DFT results

r²SCAN predicts that CeRu2Si2 in I4/mmm has a cohesive energy E$_{coh}$ of 6.12 eV per atom.
r²SCAN gives ZnSc$_{2}$S$_{4}$ thiospinel a cohesive energy E$_{coh}$ of 4.90 eV per atom.
r²SCAN gives triclinic Fe$_{2}$B$_{2}$O$_{5}$ in P$\bar{1}$ a cohesive energy E$_{coh}$ of 5.96 eV per atom.
r2SCAN+rVV10 gives monoclinic CrCl$_{3}$ (chromium chloride) in C2/m a cohesive energy E$_{coh}$ of 3.51 eV per atom. Measurements on CrCl3 (phase not stated) find a cohesive energy of 3.19 eV per atom (heats of formation).
r²SCAN gives hexagonal Mn$_{5}$Si$_{3}$ in P6$_{3}$/mcm a cohesive energy E$_{coh}$ of 4.14 eV per atom.
r²SCAN gives hauerite (MnS$_{2}$) in Pa$\bar{3}$ a cohesive energy E$_{coh}$ of 3.76 eV per atom.
r²SCAN predicts that alpha-BeCl$_{2}$ has a cohesive energy E$_{coh}$ of 3.75 eV per atom. In the lab, BeCl2 (phase not stated) shows a cohesive energy of 3.66 eV per atom (heats of formation).
r²SCAN gives orthorhombic Mn$_{2}$O$_{3}$ (manganese oxide) in Pbca a cohesive energy E$_{coh}$ of 5.06 eV per atom. In the lab, Mn2O3 (Pbca) shows a cohesive energy of 4.686 eV per atom (rhombic, 0 K).
r²SCAN predicts that monoclinic AlVTe$_{2}$O$_{8}$ in P2$_{1}$/c has a cohesive energy E$_{coh}$ of 4.93 eV per atom.
r2SCAN+rVV10 predicts that hexagonal Cs$_{2}$W$_{3}$O$_{9}$(TeO$_{3}$) in P6$_{3}$ has a cohesive energy E$_{coh}$ of 5.75 eV per atom.
r²SCAN predicts that tetragonal Zr$_{2}$Ag intermetallic in I4/mmm has a cohesive energy E$_{coh}$ of 4.84 eV per atom.
r2SCAN+rVV10 gives rock-salt HfN a cohesive energy E$_{coh}$ of 7.71 eV per atom. Measurements on it find a cohesive energy of 7.57 eV per atom (cubic, atomization energy from thermochemical data at 298 K).